formula & space group & system & method & remark & result \\
\hline
a 5-atom Bi cluster on graphene & - & unreacted with the surface & r2SCAN+rVV10 & this method missed its lab check; the program warned about an electronic state & energy of the heaped or upright form less the flat-lying form -0.92 eV \\
insertion channel of the gas-phase SiF2 + PtCl2(CO)2 reaction leading to Pt(SiClF2)Cl(CO)2 & - & - & transition-state theory with Eckart tunneling on PBE0-D3(BJ)//ωB97X-D3(BJ) & the same calculation in ωB97M-V missed its lab check on rates; a lower saddle may exist; overstated, as the saddle lies below the reactants; may be far slower at low pressure & log₁₀[k$_{∞}$(100 °C)/(cm³ molec⁻¹ s⁻¹)] -11.9; log₁₀[k$_{∞}$(200 °C)/(cm³ molec⁻¹ s⁻¹)] -12.4; log₁₀[k$_{∞}$(300 °C)/(cm³ molec⁻¹ s⁻¹)] -12.7; log₁₀[k$_{∞}$(400 °C)/(cm³ molec⁻¹ s⁻¹)] -13.0 \\
diffusion of the interstitial O along the (211) twin boundary in θ-CuAl2 & - & - & r2SCAN & not checked against measurements & segregation energy of the defect from the CuAl$_{2}$ lattice interior (negative = trapped at the boundary) -0.39 eV \\
m-HfO$_{2}$ & - & $\mathrm{Co_{i}}$ defect, charge +2, spin 1/2, about Ci symmetry, nucleus: Co with 4 O at 1.87 to 1.89 Å and 2 Hf at 2.53 Å, part of the defect and with the most spin & HSE06 & transition-metal guests' couplings missed their lab check; the orbital term is left out, and may be large & smallest-magnitude principal value of the ⁵⁹Co hyperfine tensor -17.9 MHz; principal component of A(⁵⁹Co) with intermediate magnitude 101 MHz; ⁵⁹Co principal hyperfine coupling constant of largest magnitude 538 MHz; core-polarization contribution to the isotropic hyperfine coupling of ⁵⁹Co -244 MHz \\
missing aluminum atom on the C2/m CuAl(20$\bar{1}$) surface terminated by a mixed aluminum–copper layer & - & top atoms shifted to the lowest form found in the cut's own cell, cell with β = 125° & r2SCAN + transition-state theory with r2SCAN vibrations & this method missed its lab check on pure metals' adatoms; its lowest form is Cu vacancy plus Cu on Al's site; this form of the face wouldn't be stable in equilibrium & log10[D$_{d}$ (cm²/s)] along [0$\bar{1}$0] at T = 300 °C -8.8; log10 surface mass diffusivity δD [cm³/s], stoichiometric crystal, [0$\bar{1}$0] direction, 100 °C -24.1; log10 surface mass diffusivity δD [cm³/s], stoichiometric crystal, [0$\bar{1}$0] direction, 300 °C -19.1; log10 surface mass diffusivity δD [cm³/s], stoichiometric crystal, [0$\bar{1}$0] direction, 400 °C -17.8 \\
gaseous TiHCl3 & - & - & ωB97X-D3(BJ) & - & μ$_{tot}$ 0.00 D \\
4H-SiC(0001), with one OH on each top Si atom & - & reaction O-H* + SiMe3(NMe2) → O-SiMe3* + HNMe2 (first ligand exchange), 0.98 nm² cell & r2SCAN+rVV10 & not checked against measurements; on the hexagonally stacked one of this polytype's two terraces & pre-reaction adsorption energy, negative when bound -0.61 eV; energy of the separated products relative to the separated reactants -0.45 eV; product-complex energy relative to the separated reactants (products adsorbed, not yet desorbed) -1.08 eV; desorption energy of the volatile product 0.63 eV \\
a-Al$_{2}$O$_{3}$ with a surface OH coverage of 7.2 per nm² & - & reaction O-H* + Ru(tmm)(CO)3 → O-Ru(CO)3(tmm·H)* (Ru(tmm)(CO)3 = tricarbonyl(trimethylenemethane)ruthenium) at a full inhibitor layer of acetylacetone (enol) (bound by Hacac + OH* → C5H7O2* + H2O; 3.6 per nm²), less one molecule per cell,, 1.11 nm² cell, gas at 10 Pa & transition-state theory on r2SCAN+rVV10 & not checked against measurements; an unconfirmed saddle; one patch of a glass that a learned potential made; the slab has a lower form; with estimated vibrations & activation energy of the reaction from the adsorbed state, from the local Arrhenius slope at 250 °C 1.64 eV; log₁₀ of the Arrhenius prefactor for the surface reaction starting from the adsorbed state, in s⁻¹, at 250 °C 12.0; decadic logarithm of the rate coefficient in s⁻¹ for reaction out of the adsorbed state at 250 °C -3.8; log10 of the back-reaction rate constant in s⁻¹ at 250 °C 4.2; lg(r$_{f}$ / s⁻¹) per site, reverse reaction excluded, T = 250 °C -13.9 \\
gaseous SiHF2SiCl3 & - & - & ωB97X-D3(BJ) & - & μ$_{tot}$ 1.07 D \\
Os & P63/mmc & free-standing 3.09 nm thick (10-10) film, 26 atomic layers, both faces Os-terminated and cut 0.79 Å above the next layer, 300 K, current along [0001] & PBEsol + non-self-consistent spin-orbit coupling on rescaled r2SCAN geometries & not checked against measurements; functionals differ widely on its moments & Sharvin conductance per unit width with E$_{F}$ shifted by -0.2 eV 40.5 G₀/nm; Sharvin conductance per unit width with E$_{F}$ shifted by -0.1 eV 38.2 G₀/nm; Sharvin conductance per unit width with E$_{F}$ shifted by +0.1 eV 39.0 G₀/nm; Sharvin conductance per unit width with E$_{F}$ shifted by +0.2 eV 37.9 G₀/nm \\
Ga$_{2}$La & P6/mmm & r2SCAN structure & PBEsol & the lattice has imaginary phonons at 295 K in one or more functionals & specific Sharvin conductance, (0001) plane 0.363 ×10¹⁵ S/m²; specific Sharvin conductance, (10$\bar{1}$0) plane 0.457 ×10¹⁵ S/m²; specific Sharvin conductance, (11$\bar{2}$0) plane 0.458 ×10¹⁵ S/m²; specific Sharvin conductance, (10$\bar{1}$1) plane 0.441 ×10¹⁵ S/m² \\
gas-phase dissociation AlEt3 → AlEt2 + C2H5 & - & - & r2SCAN-D4//ωB97X-D3(BJ) & not checked against measurements & bond dissociation energy at 0 K 2.96 eV \\
SiGe (F-43m) with B replacing 3.12% of the Si atoms (7.3×10²⁰ cm⁻³) & - & ordered alloy, periodic array of neutral dopants, at the undoped r2SCAN lattice, no spin-orbit coupling & HSE06 on r2SCAN geometries & not checked against measurements & hole–dopant scattering potential (rms matrix element × cell volume) for states 0.57 Å⁻¹ apart and 0.34 eV from the band edge 30 eV Å³ \\
initially bare β-Si3N4(10-10), after replacing 4.5 N per nm² by 3 F each & - & reaction N(surface) + 3/2 F2(g) → 3 F(surface) + 1/2 N2(g), 1.32 nm² cell & HSE06//r2SCAN+rVV10 & not checked against measurements; a rebuilt layer, which a real surface needn't reach & mean energy change of the reaction on going from zero to this coverage -13.27 eV \\
(101) surface of α-cristobalite SiO$_{2}$ with 4.9 Q³ silanols/nm² & - & band of the bend of SH bonded to Hf (mixed with the torsion of OH bonded to Si; one mode per cell) at the reacting site after the step O-HfCl3* + H2S → O-HfCl2(SH)* + HCl (earlier: HfCl4 binds at O-H and loses Cl as HCl), 1.6 nm² cell & r2SCAN+rVV10 & such values missed their lab check in r2SCAN+rVV10; the product may have lower forms & wave number (harmonic) 611 cm^-1; harmonic frequency with H replaced by D 444 cm^-1 \\
gaseous RuH(CO)3⁻ & - & singlet, anion of: tricarbonylhydridoruthenium & ωB97X-D3(BJ) & - & Hirshfeld atomic charge of Ru 0.02 e; Hirshfeld atomic charge of H -0.18 e; lowest CO ligand charge (Hirshfeld) -0.29 e; maximum Hirshfeld partial charge among the CO ligands -0.25 e \\